C, S migration by the interstitial mechanism, diamond-cubic, charge 0; hybrid DFT (HSE06); barrier to long-range migration in 3D: 3.88 eV
ZrSiO4 (I41/amd), N migration by the vacancy mechanism, zircon-type, on O's site, paired with a vacancy of O, charge +1; DFT (r2SCAN) (remark: In r2SCAN a form with the empty site further from the guest, or the host further rearranged, lies up to 0.5 eV below the lowest compact form; The r2SCAN search in 96 sites also met a path whose top is at only about 1.8 eV); migration energy barrier along the [1 0 0] direction: 2.08 eV; energy of the highest saddle point for an impurity jump: 2.04 eV; upper bound on the 3D migration barrier: 2.53 eV
rutile titanium dioxide, interstitial Ni diffusion, 2+ charge state, unpaired electrons: 2; hybrid DFT (HSE06) (remark: By the program's test, r2SCAN's top is a crossing of two electronic states, and not a smooth saddle); migration energy barrier along the [0 0 1] direction: 0.91 eV
α-quartz germania, interstitial H diffusion, 1+ charge state; RPA+ on r2SCAN's orbitals (remark: this method missed its lab check); barrier to long-range migration in 3D: 0.39 eV
Cu3Al (Pmmn), Cu migration by the interstitial mechanism, path: the easiest; r2SCAN on a learned potential's paths; diffusion energy barrier: 0.06 eV
Ti8GeSi7 (P-1), Si migration by the vacancy mechanism, path: the easiest; r2SCAN on a learned potential's paths; diffusion energy barrier: 1.02 eV
cadmium telluride, interstitial Si diffusion, 2+ charge state; RPA+ on r2SCAN's orbitals (remark: this method missed its lab check); barrier to long-range migration in 3D: 0.69 eV
GaAlO3 (R32), O migration by the vacancy mechanism, charge: -2, path: the easiest; HSE06 on a learned potential's paths; diffusion energy barrier: 1.60 eV
rutile tin dioxide, interstitial Mo diffusion, 3+ charge state, unpaired electrons: 3; hybrid DFT (HSE06) (remark: At the lowest form or the saddle a carrier is only weakly bound, and spreads over much of the supercell; If the spin changes on the way, to 1 unpaired electrons, the barrier in r2SCAN could be as low as 1.38 eV; If the spin changes on the way, to 1 unpaired electrons, the barrier in HSE06 could be as low as 1.51 eV); migration energy barrier along the [1 0 0] direction: 1.80 eV
NiSi (Pnma), N migration by the interstitial mechanism, orthorhombic; DFT (r2SCAN); migration energy barrier along the [1 0 0] direction: 0.91 eV; upper bound on the 3D migration barrier: 1.18 eV
copper, interstitial H diffusion; DFT (r2SCAN); E_mig for 3D diffusion: 0.35 eV
silicon, vacancy-assisted diffusion of substitutional C on Si sites, 1- charge state, unpaired electrons: 1; hybrid DFT (HSE06) (remark: this method missed its lab check); barrier to long-range migration in 3D: 2.78 eV
ordered ferroelectric HZO, interstitial Na diffusion, 1+ charge state; RPA+ on r2SCAN's orbitals (remark: this method missed its lab check); diffusion barrier along [1 0 0]: 2.16 eV
monoclinic zirconium dioxide, interstitial Zn diffusion, 2+ charge state; hybrid DFT (HSE06); (1 0 0) in-plane migration barrier: 2.06 eV
gallium arsenide, interstitial Li diffusion, 1+ charge state; hybrid DFT (HSE06); E_mig for 3D diffusion: 0.52 eV
wurtzite beryllium oxide, interstitial Ga diffusion, 1+ charge state; DFT (r2SCAN); (0 0 1) in-plane migration barrier: 1.48 eV; upper bound on the 3D migration barrier: 2.19 eV